Relaxed structures from a DFT study of interstitial H near the interface of pseudomorphic Al0.5Ga0.5N on GaN(0001)

They can include metastable forms and reference structures, such as a clean host or a free molecule. Learned potentials proposed many of the starting structures, and made any amorphous part.

A periodic cell (Al40Ga120HN160, charge -1), relaxed in r2SCAN:
321
Lattice="12.7344 0 0 0 11.0283 0 0 0 25.6158" pbc="T T T"
N 0.004 1.838 0.728
N 3.185 1.835 0.686
N 6.371 1.838 0.731
N 9.551 1.836 0.683
N 1.593 4.593 0.684
N 4.779 4.596 0.732
N 7.959 4.593 0.684
N 11.147 4.595 0.728
N 0.001 7.35 0.686
N 3.188 7.352 0.731
N 6.367 7.35 0.685
N 9.555 7.352 0.732
N 1.596 10.109 0.731
N 4.776 10.107 0.684
N 7.962 10.109 0.731
N 11.143 10.106 0.683
Ga 1.599 0.921 1.349
Ga 4.772 0.914 1.338
Ga 7.967 0.921 1.349
Ga 11.14 0.915 1.335
Ga 0.007 3.678 1.347
Ga 3.18 3.672 1.337
Ga 6.375 3.678 1.35
Ga 9.548 3.672 1.335
Ga 1.589 6.429 1.337
Ga 7.955 6.429 1.337
Ga 11.15 6.434 1.349
Ga 6.364 9.186 1.338
Ga 9.558 9.192 1.349
Ga 12.731 9.186 1.337
Ga 4.783 6.435 1.351
Ga 3.191 9.192 1.35
N 1.596 0.919 3.304
N 4.776 0.916 3.298
N 7.963 0.919 3.304
N 11.143 0.917 3.295
N 0.004 3.676 3.303
N 3.184 3.674 3.297
N 6.371 3.676 3.305
N 9.551 3.674 3.296
N 1.592 6.431 3.297
N 4.779 6.433 3.305
N 7.958 6.431 3.297
N 11.146 6.433 3.304
N 0 9.188 3.297
N 3.188 9.19 3.305
N 6.367 9.188 3.298
N 9.554 9.19 3.304
Ga 0.001 1.836 3.931
Ga 3.187 1.837 3.936
Ga 6.368 1.836 3.933
Ga 9.554 1.837 3.935
Ga 1.595 4.594 3.936
Ga 4.777 4.593 3.933
Ga 7.962 4.594 3.936
Ga 11.144 4.593 3.932
Ga 0.003 7.351 3.935
Ga 3.185 7.35 3.934
Ga 6.37 7.351 3.937
Ga 9.552 7.35 3.932
Ga 1.593 10.107 3.932
Ga 4.778 10.108 3.937
Ga 7.96 10.107 3.932
Ga 11.146 10.109 3.934
N 0.002 1.836 5.888
N 3.186 1.837 5.891
N 6.368 1.837 5.889
N 9.553 1.837 5.889
N 1.594 4.594 5.89
N 4.777 4.594 5.889
N 7.96 4.594 5.89
N 11.144 4.594 5.888
N 0.003 7.351 5.89
N 3.186 7.35 5.89
N 6.369 7.35 5.892
N 9.552 7.35 5.888
N 1.594 10.107 5.889
N 4.777 10.107 5.892
N 7.96 10.107 5.889
N 11.145 10.108 5.889
Ga 1.594 0.917 6.526
Ga 4.777 0.917 6.527
Ga 7.96 0.917 6.526
Ga 11.145 0.918 6.524
Ga 0.002 3.675 6.525
Ga 3.186 3.675 6.527
Ga 6.368 3.675 6.527
Ga 9.552 3.675 6.525
Ga 1.594 6.432 6.527
Ga 4.777 6.431 6.529
Ga 7.961 6.432 6.527
Ga 11.144 6.432 6.526
Ga 0.002 9.189 6.525
Ga 3.185 9.188 6.528
Ga 6.369 9.188 6.528
Ga 9.552 9.188 6.524
N 1.595 0.916 8.48
N 4.777 0.916 8.478
N 7.958 0.917 8.48
N 11.144 0.917 8.475
N 0.002 3.675 8.479
N 3.186 3.675 8.478
N 6.367 3.675 8.481
N 9.551 3.676 8.476
N 1.594 6.432 8.478
N 4.776 6.43 8.485
N 7.959 6.432 8.479
N 11.143 6.434 8.48
N 0.002 9.189 8.476
N 3.186 9.186 8.482
N 6.368 9.187 8.48
N 9.552 9.189 8.478
Ga 0.001 1.836 9.116
Ga 3.188 1.838 9.117
Ga 6.366 1.837 9.119
Ga 9.553 1.837 9.114
Ga 1.595 4.595 9.118
Ga 4.775 4.592 9.126
Ga 7.96 4.595 9.118
Ga 11.142 4.594 9.117
Ga 3.184 7.348 9.125
Ga 6.37 7.35 9.122
Ga 0.004 7.353 9.117
Ga 9.549 7.352 9.12
Ga 1.592 10.105 9.118
Ga 4.778 10.107 9.12
Ga 7.959 10.105 9.119
Ga 11.145 10.107 9.115
N 0.001 1.834 11.066
N 3.191 1.841 11.065
N 6.362 1.838 11.07
N 9.552 1.837 11.06
N 1.597 4.596 11.066
N 4.773 4.59 11.081
N 7.96 4.596 11.066
N 11.141 4.596 11.067
N 3.182 7.345 11.08
N 6.37 7.349 11.074
N 0.008 7.356 11.066
N 9.545 7.354 11.071
N 1.592 10.101 11.069
N 4.779 10.107 11.071
N 7.956 10.102 11.07
N 11.146 10.107 11.063
Ga 1.601 0.915 11.696
Ga 4.775 0.916 11.72
Ga 7.957 0.916 11.696
Ga 11.142 0.916 11.712
Ga 0.002 3.676 11.702
Ga 3.179 3.674 11.727
Ga 6.372 3.676 11.716
Ga 9.549 3.674 11.713
Ga 1.588 6.427 11.727
Ga 4.777 6.429 11.715
Ga 7.96 6.428 11.726
Ga 11.145 6.441 11.698
Ga 3.186 9.186 11.711
Ga 6.367 9.185 11.722
Ga 9.555 9.193 11.713
Ga 12.732 9.191 11.723
N 1.644 0.926 13.632
N 7.978 0.929 13.633
N 0.028 3.692 13.639
N 11.175 6.476 13.634
N 4.748 0.895 13.681
N 11.112 0.904 13.662
N 3.147 3.656 13.69
N 6.403 3.693 13.665
N 9.521 3.657 13.664
N 1.556 6.409 13.69
N 4.808 6.445 13.664
N 7.933 6.411 13.688
N 3.219 9.199 13.66
N 6.337 9.164 13.684
N 9.585 9.218 13.661
N 12.704 9.182 13.684
Al 9.54 1.831 14.247
Ga 0.018 1.829 14.256
Al 3.187 1.833 14.268
Ga 6.372 1.835 14.282
Al 1.572 4.582 14.294
Ga 4.776 4.588 14.291
Al 7.974 4.586 14.291
Ga 11.144 4.616 14.257
Ga 3.183 7.343 14.288
Al 6.371 7.343 14.275
Ga 9.556 7.361 14.285
Al 12.733 7.361 14.271
Ga 1.598 10.11 14.282
Al 4.777 10.102 14.27
Ga 7.961 10.112 14.282
Al 11.144 10.128 14.289
N 9.451 1.781 16.102
N 0.116 1.802 16.166
N 3.171 1.812 16.161
N 6.387 1.85 16.239
N 1.513 4.548 16.185
N 4.802 4.602 16.246
N 7.95 4.56 16.179
N 11.168 4.715 16.167
N 6.335 7.32 16.168
N 3.211 7.352 16.244
N 9.574 7.397 16.24
N 12.708 7.361 16.164
N 1.641 10.112 16.237
N 4.745 10.079 16.165
N 7.976 10.119 16.239
N 11.11 10.126 16.178
Al 1.621 0.907 16.792
Ga 4.772 0.91 16.809
Al 7.953 0.916 16.795
Ga 11.143 1.038 16.84
Ga 9.652 3.618 16.84
Al 12.602 3.6 16.849
Ga 3.147 3.668 16.808
Al 6.388 3.677 16.805
Ga 1.564 6.403 16.808
Al 4.78 6.423 16.806
Ga 7.966 6.41 16.807
Al 11.147 6.469 16.792
Al 3.191 9.176 16.805
Ga 6.362 9.172 16.809
Al 9.563 9.219 16.806
Ga 12.72 9.213 16.808
H 11.16 2.767 17.427
N 1.63 0.938 18.697
N 7.997 0.94 18.699
N 6.398 3.696 18.705
N 4.812 6.452 18.703
N 11.179 6.454 18.697
N 3.223 9.21 18.701
N 9.585 9.205 18.706
N 4.746 0.898 18.773
N 11.113 0.86 18.825
N 0.071 3.716 18.759
N 3.159 3.655 18.775
N 9.486 3.677 18.825
N 1.567 6.418 18.775
N 7.923 6.419 18.774
N 6.336 9.172 18.772
N 12.709 9.165 18.775
Ga 0.001 1.845 19.342
Al 3.179 1.835 19.335
Ga 6.38 1.842 19.335
Al 9.556 1.839 19.343
Al 1.605 4.6 19.349
Ga 4.784 4.595 19.335
Al 7.942 4.601 19.348
Ga 11.15 4.59 19.341
Al -0.001 7.344 19.334
Ga 3.192 7.357 19.335
Al 6.364 7.351 19.336
Ga 9.559 7.351 19.333
Ga 1.599 10.114 19.334
Al 4.773 10.107 19.335
Ga 7.971 10.115 19.335
Al 11.142 10.089 19.348
N 3.151 1.816 21.233
N 9.514 1.815 21.243
N 1.57 4.579 21.248
N 7.913 4.58 21.247
N 6.331 7.333 21.233
N 12.702 7.327 21.234
N 4.742 10.089 21.232
N 11.11 10.074 21.248
N 0.036 1.853 21.314
N 6.4 1.856 21.304
N 4.808 4.613 21.305
N 11.175 4.615 21.314
N 3.219 7.372 21.304
N 9.582 7.367 21.304
N 1.626 10.126 21.303
N 7.992 10.126 21.304
Al 1.598 0.92 21.869
Ga 4.769 0.914 21.864
Al 7.965 0.92 21.87
Ga 11.136 0.908 21.861
Al 0.009 3.679 21.863
Ga 3.18 3.67 21.87
Al 6.37 3.678 21.872
Ga 9.54 3.673 21.861
Ga 1.588 6.429 21.87
Al 4.781 6.435 21.867
Ga 7.95 6.43 21.869
Al 11.148 6.434 21.869
Al 3.19 9.193 21.867
Ga 6.36 9.185 21.865
Al 9.555 9.187 21.871
Ga 12.73 9.18 21.868
N 1.632 0.938 23.768
N 4.743 0.897 23.829
N 7.995 0.938 23.768
N 11.11 0.897 23.829
N 0.039 3.696 23.766
N 3.153 3.654 23.834
N 6.403 3.695 23.77
N 9.517 3.656 23.829
N 1.561 6.414 23.833
N 7.925 6.414 23.833
N 4.814 6.453 23.766
N 11.181 6.455 23.768
N 3.223 9.21 23.766
N 6.334 9.169 23.829
N 9.586 9.209 23.769
N 12.704 9.168 23.832
Ga 0.006 1.84 24.387
Al 3.184 1.835 24.401
Ga 6.373 1.839 24.392
Al 9.551 1.836 24.396
Al 1.591 4.592 24.398
Ga 4.782 4.597 24.393
Al 7.958 4.592 24.398
Ga 11.149 4.596 24.387
Al 0 7.35 24.402
Ga 3.191 7.355 24.392
Al 6.366 7.35 24.401
Ga 9.557 7.354 24.393
Ga 1.6 10.111 24.392
Al 4.775 10.107 24.399
Ga 7.965 10.111 24.392
Al 11.142 10.106 24.398

A periodic cell (Al40Ga120HN160, charge -1), relaxed in r2SCAN:
321
Lattice="12.7344 0 0 0 11.0283 0 0 0 25.6158" pbc="T T T"
N 3.177 1.836 0.682
N 6.365 1.839 0.73
N 9.544 1.837 0.683
N 12.73 1.839 0.73
N 1.585 4.594 0.682
N 4.772 4.596 0.727
N 7.953 4.594 0.685
N 11.139 4.596 0.73
N 3.18 7.353 0.727
N 6.361 7.351 0.683
N 9.547 7.354 0.731
N 12.727 7.351 0.683
N 1.588 10.11 0.731
N 4.769 10.108 0.685
N 7.956 10.111 0.73
N 11.135 10.109 0.684
Ga 1.592 0.922 1.348
Ga 4.765 0.916 1.336
Ga 7.959 0.922 1.349
Ga 11.132 0.916 1.337
Ga 0.001 3.679 1.348
Ga 3.173 3.673 1.333
Ga 6.367 3.679 1.348
Ga 9.54 3.673 1.337
Ga 1.582 6.43 1.334
Ga 4.775 6.436 1.346
Ga 7.949 6.43 1.336
Ga 11.143 6.436 1.349
Ga 3.184 9.192 1.348
Ga 6.357 9.187 1.336
Ga 9.551 9.194 1.35
Ga 12.723 9.187 1.336
N 1.588 0.92 3.303
N 4.769 0.918 3.296
N 7.956 0.92 3.304
N 11.135 0.918 3.297
N 3.176 3.675 3.294
N 6.364 3.677 3.303
N 9.544 3.674 3.297
N 12.731 3.677 3.303
N 1.584 6.432 3.295
N 4.772 6.434 3.302
N 7.952 6.432 3.296
N 11.139 6.434 3.304
N 3.18 9.191 3.303
N 6.361 9.189 3.296
N 9.547 9.191 3.304
N 12.727 9.189 3.296
Ga 3.179 1.839 3.933
Ga 6.361 1.837 3.931
Ga 9.546 1.838 3.936
Ga 12.728 1.837 3.931
Ga 1.588 4.596 3.934
Ga 4.769 4.595 3.93
Ga 7.955 4.596 3.935
Ga 11.137 4.595 3.932
Ga 3.178 7.351 3.93
Ga 6.363 7.353 3.935
Ga 9.545 7.352 3.932
Ga 12.73 7.353 3.935
Ga 1.586 10.108 3.931
Ga 4.771 10.109 3.934
Ga 7.953 10.108 3.933
Ga 11.138 10.11 3.936
N 3.179 1.838 5.888
N 6.363 1.837 5.888
N 9.546 1.837 5.891
N 12.728 1.837 5.888
N 1.587 4.595 5.888
N 4.77 4.595 5.887
N 7.954 4.595 5.89
N 11.137 4.595 5.888
N 3.178 7.352 5.887
N 6.363 7.352 5.889
N 9.545 7.352 5.888
N 12.729 7.352 5.889
N 1.586 10.109 5.887
N 4.771 10.109 5.889
N 7.954 10.108 5.889
N 11.137 10.109 5.891
Ga 1.586 0.919 6.523
Ga 4.771 0.919 6.524
Ga 7.954 0.918 6.527
Ga 11.137 0.918 6.527
Ga 3.179 3.676 6.523
Ga 6.362 3.675 6.525
Ga 9.546 3.676 6.526
Ga 12.728 3.676 6.525
Ga 1.586 6.434 6.524
Ga 4.77 6.433 6.524
Ga 7.954 6.434 6.526
Ga 11.136 6.433 6.526
Ga 3.178 9.191 6.525
Ga 6.362 9.19 6.526
Ga 9.545 9.189 6.528
Ga 12.729 9.19 6.526
N 1.586 0.919 8.477
N 4.77 0.919 8.475
N 7.954 0.916 8.481
N 11.136 0.917 8.479
N 3.178 3.676 8.474
N 6.363 3.675 8.479
N 9.546 3.674 8.477
N 12.727 3.675 8.479
N 1.585 6.434 8.475
N 4.77 6.434 8.478
N 7.955 6.434 8.477
N 11.136 6.434 8.48
N 3.178 9.192 8.479
N 6.363 9.19 8.477
N 9.545 9.189 8.484
N 12.728 9.191 8.477
Ga 3.179 1.838 9.114
Ga 6.361 1.835 9.117
Ga 9.547 1.838 9.119
Ga 12.728 1.835 9.118
Ga 1.587 4.596 9.113
Ga 4.769 4.594 9.115
Ga 7.957 4.597 9.116
Ga 11.135 4.595 9.118
Ga 3.177 7.353 9.116
Ga 6.364 7.353 9.117
Ga 9.544 7.35 9.125
Ga 12.729 7.353 9.117
Ga 1.583 10.11 9.119
Ga 4.773 10.111 9.116
Ga 7.952 10.107 9.124
Ga 11.138 10.108 9.121
N 3.181 1.838 11.062
N 6.362 1.831 11.069
N 9.548 1.837 11.07
N 12.725 1.832 11.069
N 1.587 4.596 11.059
N 4.771 4.592 11.065
N 7.961 4.599 11.064
N 11.131 4.596 11.069
N 9.542 7.349 11.079
N 3.175 7.355 11.066
N 6.366 7.354 11.065
N 12.729 7.355 11.065
N 1.579 10.112 11.07
N 4.777 10.114 11.065
N 7.951 10.104 11.079
N 11.139 10.107 11.073
Ga 1.589 0.923 11.711
Ga 4.767 0.921 11.722
Ga 7.955 0.916 11.71
Ga 11.136 0.915 11.721
Ga 3.176 3.675 11.711
Ga 6.37 3.673 11.695
Ga 9.544 3.675 11.719
Ga 12.726 3.674 11.695
Ga 1.584 6.433 11.712
Ga 4.771 6.434 11.701
Ga 7.948 6.432 11.726
Ga 11.14 6.434 11.715
Ga 3.179 9.2 11.697
Ga 6.357 9.186 11.726
Ga 9.547 9.188 11.714
Ga 12.729 9.187 11.725
N 0.013 3.687 13.632
N 6.413 3.685 13.631
N 4.797 6.451 13.638
N 3.21 9.234 13.633
N 1.62 0.948 13.659
N 4.739 0.912 13.682
N 7.988 0.929 13.659
N 11.107 0.894 13.683
N 3.147 3.662 13.661
N 9.517 3.653 13.68
N 1.556 6.416 13.663
N 7.916 6.415 13.689
N 11.172 6.452 13.664
N 6.325 9.167 13.689
N 9.577 9.203 13.663
N 12.702 9.169 13.687
Al 1.575 4.59 14.246
Ga 6.368 1.84 14.28
Al 9.547 1.833 14.269
Ga 12.73 1.842 14.281
Al 3.179 1.858 14.288
Ga 4.787 4.588 14.255
Al 7.956 4.591 14.267
Ga 11.141 4.593 14.282
Al 0.008 7.345 14.289
Al 6.341 7.341 14.293
Ga 9.545 7.347 14.29
Ga 3.179 7.375 14.255
Ga 1.591 10.12 14.284
Al 4.768 10.12 14.271
Ga 7.952 10.101 14.287
Al 11.14 10.102 14.274
N 1.486 4.54 16.102
N 0.011 1.85 16.238
N 6.41 1.842 16.236
N 9.514 1.81 16.164
N 3.146 1.856 16.177
N 4.886 4.561 16.165
N 7.94 4.571 16.16
N 11.157 4.609 16.238
N 6.282 7.307 16.184
N 12.719 7.319 16.178
N 9.571 7.361 16.245
N 3.203 7.474 16.166
N 4.743 10.119 16.163
N 7.98 10.11 16.243
N 11.105 10.079 16.166
N 1.609 10.155 16.239
Al 1.598 0.949 16.805
Ga 4.755 0.943 16.807
Al 7.96 0.907 16.804
Ga 11.131 0.903 16.808
Al 6.391 3.666 16.791
Ga 9.541 3.668 16.808
Al 12.723 3.675 16.794
Ga 3.178 3.796 16.839
Ga 1.686 6.377 16.839
Al 4.636 6.358 16.848
Ga 7.917 6.427 16.807
Al 11.157 6.436 16.804
Ga 0.001 9.169 16.806
Al 3.182 9.228 16.791
Ga 6.333 9.162 16.807
Al 9.549 9.182 16.805
H 3.195 5.526 17.427
N 1.619 0.935 18.705
N 7.992 0.94 18.701
N 0.032 3.698 18.698
N 6.399 3.696 18.696
N 11.167 6.454 18.703
N 3.214 9.212 18.696
N 9.582 9.211 18.703
N 4.744 0.895 18.774
N 11.105 0.902 18.771
N 3.148 3.619 18.824
N 9.515 3.657 18.772
N 1.521 6.436 18.823
N 7.928 6.414 18.774
N 4.84 6.474 18.759
N 6.337 9.176 18.774
N 12.692 9.178 18.772
Ga 0.006 1.846 19.334
Al 3.177 1.819 19.347
Ga 6.368 1.845 19.333
Al 9.542 1.837 19.334
Al 1.591 4.598 19.342
Ga 4.77 4.604 19.341
Al 7.948 4.593 19.334
Ga 11.149 4.601 19.334
Ga 3.185 7.349 19.34
Al 6.374 7.358 19.349
Ga 9.553 7.354 19.334
Al 12.712 7.359 19.346
Ga 1.593 10.11 19.332
Al 4.768 10.103 19.333
Ga 7.962 10.116 19.334
Al 11.133 10.11 19.335
N 3.144 1.804 21.247
N 9.511 1.819 21.231
N 1.549 4.573 21.242
N 7.92 4.575 21.232
N 6.339 7.338 21.247
N 12.682 7.339 21.246
N 4.737 10.086 21.233
N 11.101 10.092 21.232
N 0.026 1.856 21.303
N 6.395 1.856 21.302
N 4.806 4.611 21.313
N 11.169 4.614 21.303
N 3.21 7.374 21.313
N 9.577 7.372 21.304
N 1.617 10.125 21.303
N 7.988 10.13 21.303
Al 1.59 0.918 21.87
Ga 4.765 0.91 21.867
Al 7.959 0.923 21.866
Ga 11.129 0.916 21.864
Al 0 3.679 21.869
Ga 3.171 3.666 21.86
Al 6.367 3.678 21.868
Ga 9.538 3.672 21.863
Ga 1.575 6.431 21.86
Al 4.778 6.438 21.863
Ga 7.949 6.428 21.869
Al 11.139 6.437 21.871
Al 3.183 9.193 21.868
Ga 6.356 9.188 21.869
Al 9.55 9.194 21.866
Ga 12.719 9.188 21.868
N 1.621 0.939 23.768
N 4.739 0.898 23.831
N 7.991 0.94 23.765
N 11.102 0.899 23.828
N 0.029 3.696 23.767
N 3.144 3.655 23.828
N 6.401 3.696 23.767
N 9.512 3.656 23.828
N 1.551 6.414 23.828
N 7.922 6.412 23.832
N 4.808 6.455 23.765
N 11.172 6.453 23.769
N 3.215 9.214 23.767
N 6.329 9.173 23.832
N 9.582 9.211 23.765
N 12.694 9.172 23.832
Ga -0.001 1.841 24.391
Al 3.176 1.837 24.396
Ga 6.368 1.841 24.391
Al 9.543 1.837 24.398
Al 1.585 4.594 24.395
Ga 4.775 4.598 24.386
Al 7.952 4.593 24.4
Ga 11.142 4.597 24.391
Ga 3.184 7.355 24.386
Al 6.36 7.351 24.397
Ga 9.551 7.356 24.392
Al 12.727 7.351 24.397
Ga 1.592 10.112 24.392
Al 4.768 10.108 24.401
Ga 7.96 10.113 24.391
Al 11.135 10.109 24.399

A periodic cell (Al40Ga120HN160, charge -1), relaxed in r2SCAN:
321
Lattice="12.7344 0 0 0 11.0283 0 0 0 25.6158" pbc="T T T"
N 0.002 1.839 0.727
N 3.183 1.837 0.681
N 6.37 1.839 0.728
N 9.55 1.838 0.684
N 1.591 4.594 0.684
N 4.778 4.596 0.73
N 7.959 4.595 0.683
N 11.144 4.596 0.728
N 3.186 7.352 0.727
N 6.367 7.351 0.683
N 9.553 7.353 0.728
N 12.732 7.351 0.683
N 1.594 10.11 0.726
N 4.775 10.108 0.681
N 7.962 10.11 0.729
N 11.141 10.108 0.683
Ga 1.598 0.922 1.345
Ga 4.771 0.916 1.333
Ga 7.965 0.922 1.347
Ga 11.138 0.916 1.335
Ga 0.005 3.679 1.347
Ga 3.179 3.672 1.335
Ga 6.374 3.679 1.347
Ga 9.546 3.673 1.336
Ga 1.587 6.43 1.335
Ga 4.781 6.436 1.347
Ga 7.955 6.43 1.336
Ga 11.148 6.436 1.348
Ga 3.189 9.193 1.345
Ga 6.362 9.187 1.335
Ga 9.556 9.193 1.348
Ga 12.73 9.187 1.334
N 1.594 0.92 3.301
N 4.774 0.918 3.294
N 7.962 0.92 3.303
N 11.141 0.918 3.295
N 0.002 3.677 3.302
N 3.182 3.675 3.295
N 6.37 3.677 3.303
N 9.549 3.675 3.296
N 1.59 6.432 3.295
N 4.778 6.434 3.302
N 7.958 6.432 3.295
N 11.145 6.434 3.303
N 3.186 9.191 3.301
N 6.366 9.189 3.295
N 9.553 9.191 3.303
N 12.733 9.189 3.295
Ga 0 1.837 3.93
Ga 3.185 1.838 3.933
Ga 6.367 1.837 3.93
Ga 9.552 1.839 3.934
Ga 1.593 4.595 3.933
Ga 4.775 4.594 3.93
Ga 7.961 4.595 3.935
Ga 11.142 4.594 3.931
Ga 0.001 7.352 3.934
Ga 3.183 7.352 3.929
Ga 6.369 7.352 3.933
Ga 9.55 7.351 3.931
Ga 1.591 10.109 3.929
Ga 4.777 10.11 3.933
Ga 7.959 10.109 3.93
Ga 11.144 10.11 3.934
N 0 1.838 5.886
N 3.184 1.838 5.888
N 6.368 1.838 5.886
N 9.552 1.838 5.889
N 1.592 4.595 5.888
N 4.776 4.594 5.886
N 7.96 4.595 5.889
N 11.142 4.594 5.888
N 0 7.352 5.888
N 3.184 7.352 5.885
N 6.369 7.352 5.888
N 9.551 7.351 5.887
N 1.591 10.109 5.885
N 4.777 10.109 5.887
N 7.959 10.109 5.887
N 11.143 10.109 5.888
Ga 1.591 0.919 6.523
Ga 4.777 0.919 6.523
Ga 7.959 0.919 6.524
Ga 11.143 0.919 6.524
Ga 0 3.676 6.524
Ga 3.184 3.677 6.524
Ga 6.367 3.676 6.524
Ga 9.552 3.676 6.527
Ga 1.592 6.433 6.522
Ga 4.775 6.433 6.522
Ga 7.96 6.432 6.525
Ga 11.142 6.432 6.525
Ga 0 9.19 6.523
Ga 3.183 9.19 6.522
Ga 6.368 9.19 6.524
Ga 9.55 9.189 6.524
N 1.591 0.919 8.476
N 4.777 0.92 8.474
N 7.96 0.919 8.478
N 11.142 0.92 8.476
N -0.001 3.676 8.478
N 3.184 3.678 8.476
N 6.368 3.676 8.478
N 9.551 3.675 8.48
N 1.592 6.433 8.473
N 4.775 6.433 8.476
N 7.96 6.431 8.478
N 11.141 6.43 8.48
N 3.183 9.189 8.475
N 6.369 9.189 8.475
N 9.55 9.188 8.478
N 12.733 9.189 8.475
Ga 3.185 1.84 9.112
Ga 6.367 1.838 9.118
Ga 9.552 1.837 9.12
Ga 12.733 1.838 9.118
Ga 1.591 4.597 9.115
Ga 4.776 4.596 9.118
Ga 7.96 4.594 9.12
Ga 11.142 4.592 9.122
Ga 0.001 7.35 9.113
Ga 3.182 7.35 9.115
Ga 6.368 7.35 9.114
Ga 9.55 7.35 9.119
Ga 1.59 10.108 9.114
Ga 4.777 10.11 9.111
Ga 7.959 10.109 9.116
Ga 11.142 10.111 9.114
N 3.186 1.843 11.059
N 6.368 1.838 11.069
N 9.554 1.837 11.072
N 12.731 1.837 11.069
N 1.59 4.6 11.064
N 4.777 4.598 11.07
N 7.962 4.593 11.071
N 11.141 4.589 11.076
N 0.001 7.347 11.061
N 3.181 7.349 11.066
N 6.37 7.348 11.062
N 9.548 7.348 11.073
N 1.586 10.106 11.064
N 4.78 10.11 11.058
N 7.96 10.11 11.068
N 11.14 10.113 11.062
Ga 1.593 0.92 11.699
Ga 4.775 0.919 11.71
Ga 7.959 0.92 11.713
Ga 11.144 0.918 11.724
Ga 0.004 3.673 11.714
Ga 3.182 3.683 11.707
Ga 6.367 3.675 11.713
Ga 9.549 3.671 11.722
Ga 1.592 6.435 11.722
Ga 4.774 6.438 11.711
Ga 7.956 6.429 11.719
Ga 11.144 6.43 11.708
Ga 3.185 9.191 11.698
Ga 6.37 9.186 11.704
Ga 9.551 9.19 11.706
Ga 12.725 9.184 11.704
N 1.629 0.936 13.637
N 3.215 9.215 13.636
N 4.745 0.903 13.661
N 7.989 0.937 13.661
N 11.118 0.9 13.686
N 0.037 3.689 13.664
N 3.153 3.68 13.657
N 6.395 3.692 13.661
N 9.52 3.652 13.684
N 1.563 6.425 13.682
N 7.929 6.408 13.68
N 11.171 6.441 13.656
N 4.804 6.462 13.659
N 6.351 9.163 13.654
N 9.58 9.204 13.653
N 12.682 9.159 13.652
Al 3.186 1.858 14.241
Ga 1.574 10.1 14.248
Al 4.79 10.104 14.24
Ga 0.024 1.827 14.309
Ga 6.356 1.832 14.303
Al 9.554 1.832 14.274
Al 1.595 4.605 14.27
Ga 4.774 4.606 14.282
Al 7.957 4.588 14.271
Ga 11.148 4.586 14.284
Ga 9.552 7.348 14.28
Al 12.73 7.35 14.264
Ga 3.185 7.38 14.307
Al 6.369 7.352 14.265
Ga 7.959 10.108 14.279
Al 11.14 10.106 14.264
N 3.158 1.909 16.099
N 4.818 10.055 16.097
N 9.524 1.81 16.166
N 1.557 4.602 16.163
N 4.811 4.64 16.238
N 7.927 4.566 16.164
N 11.176 4.595 16.241
N 6.347 7.325 16.159
N 12.685 7.316 16.157
N 9.58 7.361 16.238
N 1.526 10.073 16.16
N 8 10.124 16.235
N 11.09 10.087 16.156
N 0.075 1.831 16.259
N 6.38 1.846 16.251
N 3.214 7.425 16.258
Al 1.729 0.84 16.844
Ga 4.671 0.861 16.832
Al 7.952 0.922 16.802
Ga 11.163 0.912 16.805
Al 0.024 3.66 16.804
Ga 3.177 3.697 16.795
Al 6.361 3.668 16.802
Ga 9.544 3.659 16.807
Ga 7.95 6.418 16.806
Al 11.147 6.42 16.802
Ga 1.595 6.459 16.806
Al 4.771 6.466 16.804
Ga 6.373 9.18 16.795
Al 9.553 9.191 16.802
Ga 12.699 9.169 16.79
Al 3.181 9.35 16.844
H 3.16 11.016 17.423
N 8 0.938 18.7
N 0.03 3.7 18.702
N 6.408 3.702 18.7
N 4.814 6.448 18.703
N 11.175 6.453 18.699
N 9.585 9.209 18.699
N 4.779 0.921 18.819
N 11.104 0.898 18.771
N 1.59 0.96 18.758
N 3.152 3.657 18.767
N 9.519 3.657 18.771
N 1.555 6.408 18.772
N 7.928 6.416 18.77
N 3.218 9.168 18.758
N 6.334 9.172 18.767
N 12.7 9.169 18.764
Al 3.181 1.83 19.344
Ga 6.387 1.849 19.343
Al 9.547 1.832 19.332
Ga 12.727 1.848 19.346
Al 1.586 4.589 19.332
Ga 4.784 4.596 19.331
Al 7.955 4.594 19.334
Ga 11.151 4.6 19.333
Ga 3.189 7.339 19.346
Al 6.36 7.351 19.333
Ga 9.558 7.357 19.332
Al 12.732 7.35 19.331
Ga 1.604 10.116 19.343
Al 4.766 10.111 19.345
Ga 7.963 10.114 19.332
Al 11.14 10.106 19.331
N 3.149 1.82 21.243
N 9.516 1.818 21.231
N 1.555 4.572 21.231
N 7.926 4.577 21.231
N 6.332 7.331 21.231
N 12.698 7.33 21.23
N 4.744 10.087 21.244
N 11.107 10.088 21.23
N 0.02 1.861 21.318
N 6.41 1.862 21.315
N 4.809 4.611 21.302
N 11.173 4.615 21.302
N 3.215 7.357 21.318
N 9.582 7.371 21.3
N 1.619 10.125 21.314
N 7.991 10.128 21.301
Al 1.592 0.923 21.863
Ga 4.772 0.917 21.861
Al 7.966 0.922 21.869
Ga 11.132 0.913 21.867
Al 0.002 3.68 21.87
Ga 3.176 3.672 21.865
Al 6.374 3.68 21.869
Ga 9.543 3.671 21.863
Ga 1.582 6.424 21.866
Al 4.781 6.431 21.869
Ga 7.951 6.429 21.863
Al 11.146 6.436 21.864
Al 3.188 9.187 21.863
Ga 6.36 9.185 21.866
Al 9.555 9.194 21.864
Ga 12.725 9.184 21.865
N 1.627 0.941 23.765
N 4.743 0.9 23.828
N 7.998 0.938 23.767
N 11.107 0.897 23.831
N 0.036 3.7 23.768
N 3.15 3.658 23.83
N 6.405 3.699 23.767
N 9.517 3.656 23.827
N 1.555 6.412 23.831
N 7.926 6.413 23.827
N 4.815 6.453 23.768
N 11.178 6.454 23.763
N 3.22 9.21 23.765
N 6.335 9.169 23.829
N 9.587 9.211 23.763
N 12.698 9.169 23.829
Ga 0.005 1.841 24.387
Al 3.182 1.836 24.395
Ga 6.373 1.841 24.387
Al 9.549 1.836 24.4
Al 1.589 4.594 24.4
Ga 4.781 4.598 24.391
Al 7.958 4.594 24.398
Ga 11.147 4.599 24.39
Ga 3.189 7.354 24.386
Al 6.366 7.35 24.399
Ga 9.556 7.355 24.388
Al 12.731 7.35 24.398
Ga 1.597 10.112 24.385
Al 4.774 10.108 24.395
Ga 7.965 10.111 24.39
Al 11.14 10.107 24.399
